Simulation summary

O dangling bond (backed by one Al and one H) with Cl in place of the O near the interface of amorphous Al2O3 on monolayer WSe2, 0.8 Å from interface 2 on the amorphous Al2O3 side by r2SCAN+rVV10 (remark: one site in one model; shallow levels aren't counted) -> stable charge across the gap of monolayer WSe2 0.00 e